Within MACE-MPA-0 (machine-learned potential), trigonal TaSi5C6 [P3m1, No. 156] (remark: without LO-TO splitting) is found to have an ω_max(Γ) of 848 1/cm.

Within rev-vdW-DF2, InScAsCl [R3m] is found to have an effective mass of electrons of 1.17 mₑ.

Within PBE0@PBE, cubic AlLaO3 is found to have a calculated bandgap of 5.8 eV. Measurements on AlLaO3 (perovskite, R-3c) find a band gap of 5.6 eV.

orthorhombic SiGe [Pmc2_1, No. 26] was studied in DFT (LDA), where its Hill-averaged shear modulus GH equals 61.87 GPa and its Young's modulus E in the Hill approximation equals 149.6 GPa.